rev-vdW-DF2 run on the reaction NH* → H* + N* on Ir(211) precovered with 9.1 NH per nm², 1.09 nm² cell (remark: the barrier may be too high, as the path starts above the reactants' lowest state; the layer rearranges into a higher form than its reference, and a lower one may exist) finished: N–H distance in the transition state, breaking bond = 1.51 Å, magnitude of the imaginary frequency at the transition state in the rigid-slab approximation = 1126 1/cm, Bader charge on the adsorbate in the transition state (net) = -0.56 e, zero-point energy correction to the forward activation energy = -0.21 eV
rev-vdW-DF2 run on CH₂NH₂(a) → CH₂NH(a) + H(a) on the Si-terminated (110) face of Mo₅Si₃ finished: N–H distance in the transition state, breaking bond = 1.45 Å, magnitude of the imaginary frequency at the transition state in the rigid-slab approximation = 1111 1/cm, Bader charge on the adsorbate in the transition state (net) = -0.88 e, zero-point energy correction to the forward activation energy = -0.17 eV
rev-vdW-DF2 run on reaction HiPr-amd* → iPr-amd* + H* on Al/Cu-terminated θ-CuAl2(101), HiPr-amd: N,N'-diisopropylacetamidine, iPr-amd: N,N'-diisopropylacetamidinate finished: N–H distance in the transition state, breaking bond = 1.42 Å, magnitude of the imaginary frequency at the transition state in the rigid-slab approximation = 917 1/cm, Bader charge on the adsorbate in the transition state (net) = -0.74 e, zero-point energy correction to the forward activation energy = -0.23 eV
rev-vdW-DF2 run on reaction of adsorbed (CH₃)₃CNH₂ with adsorbed O to give adsorbed (CH₃)₃CNH and adsorbed OH on Mo(110) pre-covered with 10.7 O atoms per nm², periodic surface cell of 1.12 square nanometres (remark: the layer has a lower arrangement that the search missed; the layer rearranges into a higher form than its reference, and a lower one may exist) finished: N–H distance in the transition state, breaking bond = 1.47 Å, H–O distance in the transition state, forming bond = 1.12 Å, magnitude of the imaginary frequency at the transition state in the rigid-slab approximation = 969 1/cm, Bader charge on the adsorbate in the transition state (net) = -0.95 e, zero-point energy correction to the forward activation energy = -0.16 eV
rev-vdW-DF2 run on the reaction NH3* + Cl* → NH2* + HCl* on Si/Ti-terminated C54-TiSi2(131) (axes a < b < c) (remark: freeing the products takes more than this barrier; a reactant or product has no intact minimum) finished: N–H distance in the transition state, breaking bond = 2.17 Å, H–Cl distance in the transition state, forming bond = 1.31 Å, magnitude of the imaginary frequency at the transition state in the rigid-slab approximation = 362 1/cm, Bader charge on the adsorbate in the transition state (net) = -0.63 e, zero-point energy correction to the forward activation energy = -0.14 eV
rev-vdW-DF2 run on CH₃CH(CH₃)NH(a) → CH₃CH(CH₃)N(a) + H(a) on the Al-terminated (100) face of NiAl finished: N–H distance in the transition state, breaking bond = 1.62 Å, magnitude of the imaginary frequency at the transition state in the rigid-slab approximation = 1293 1/cm, Bader charge on the adsorbate in the transition state (net) = -1.84 e, zero-point energy correction to the forward activation energy = -0.23 eV
rev-vdW-DF2 run on the reaction Mo(NH3)I2* → Mo(NH2)I2* + H* on Mo/N-terminated β-Mo2N(001) (remark: the barrier may be too low, as DFT didn't follow the whole path) finished: N–H distance in the transition state, breaking bond = 1.49 Å, magnitude of the imaginary frequency at the transition state in the rigid-slab approximation = 1190 1/cm, Bader charge on the adsorbate in the transition state (net) = -0.40 e, zero-point energy correction to the forward activation energy = -0.21 eV